First-principles data

trigonal barium silicide in No. 164, point defect Sc(Ba), 16.7% Sc substitution by N12 => DOS near EF (about ±0.4 eV) 0.394 states/eV per atom